First-principles data

formula; space group; method; minimum neptunium–oxygen bond distance d_min [Å]; minimum manganese–oxygen bond distance d_min [Å]; minimum lithium–oxygen bond distance d_min [Å]
Li2MnNpO6; P1; r2SCAN+U; 1.89; 1.90; 1.95